1. CCN on Al/Co-terminated CoAl(110): rev-vdW-DF2 closest C(ads)–Co(surf) contact 1.84 Å, closest C(ads)–Al(surf) contact 2.38 Å, C–C bond length in the adsorbate 1.39 Å, adsorbate C–N bond length 1.18 Å
2. Ru(EtCp)2 adsorbed on bare Co(0001), adsorbed without dissociation, 0.68/nm²: r2SCAN+rVV10 shortest bond length between an C atom of the adsorbate and an Co atom of the surface 2.27 Å, shortest bond length between an H atom of the adsorbate and an Co atom of the surface 1.87 Å, largest Ru-C bond length change upon adsorption 0.044 Å, largest C-H bond length change upon adsorption 0.044 Å, largest change in C-C bond length on adsorption 0.043 Å